Simulation summary

Formula & Space group & System & Theory & Result \\
\hline
TiSSe & P-3m1, trigonal & - & r2SCAN+D3(BJ) & electronic DOS in a window of about ±0.2 eV centered on the Fermi energy 0.171 states/eV per atom \\
VNb2CN2 & Amm2, orthorhombic & lattice parameters set to TaNb2CN2 values & rMS-RPBEl & electronic DOS in a window of about ±0.2 eV centered on the Fermi energy 0.569 states/eV per atom \\
CrB-type CaSi & Cmcm, orthorhombic & - & PBEsol & electronic DOS in a window of about ±0.2 eV centered on the Fermi energy 0.477 states/eV per atom; average Fermi velocity 3.696 10⁵ m/s; orientationally averaged unscreened plasma frequency 3.030 eV; direction-averaged ρλ 24.04 10⁻¹⁶ Ω m² \\
intermetallic Ni2CuGa & P4/mmm, tetragonal & [110], [001] shear strain component = +6.75% & WC & electronic DOS in a window of about ±0.2 eV centered on the Fermi energy 0.324 states/eV per atom \\